crystal  method  shortest bond from adsorbate C to surface Rh [Å]  longest C-C bond length within the adsorbate [Å]  longest C-H bond length within the adsorbate [Å]
Rh(211) with adsorbed CH₃CHCHC  rev-vdW-DF2  2.00  1.50  1.11